Calculated properties

r²SCAN predicts that a (111)-oriented surface of L12 MnPt$_3$ (No. 221) (remark: on (111), C next to Mn, H to Pt) has a DFT-r2SCAN energy of side-by-side CH$_4$ dissociation products of 0.68 eV.